Computed values

* Sr4PbTe3Se2 (Cm): HSE06 (remark: doubtful: it includes the strain energy of another functional's geometry) energy of mixing from Sr4PbSe5 and Sr4PbTe5 in the I4/m structure 17.46 meV/atom